{"compound": "triclinic RbHInBP₂O₉", "space_group": "P1̄, triclinic", "method": "DFT-PBE", "cell volume per atom [A^3/atom]": 13}